Compound	Space group	System	Functional	Computed E_g^dir [eV]
ordered AlP0.5As0.5	R3m, no. 160	ε_[0001] = +1.5%, uniaxial	HSE06@PBE	2.983